Calculations on the (10-12) surface of TcRh (P-6m2, No. 187) with r2SCAN+rVV10 yield a surface energy of 3.47 J/m2.

With HSE (32% exact exchange) defect energies with charge neutrality, we obtain for AlGaN:Si (Al content 32%, Si concentration 10^17.9 cm⁻³, T$_{growth}$ = 1050 °C, Δμ(N) = −1.1 eV) a log10 of the free electrons per cm³ of 17.74, a log10 of the cation vacancies per cm³, bound ones included of 10.71 and a supersaturation of the donor of -0.200 eV.

Calculations on Cu: the Cu(100) surface with 1 Cu, 1 O and 1 H added, structure c09519 with PBEsol yield an energy from the start of 0.04 eV.

With LDA, we obtain for AcNiGe$_3$ (I4mm, No. 107) a volume of 18.7 Å³/atom.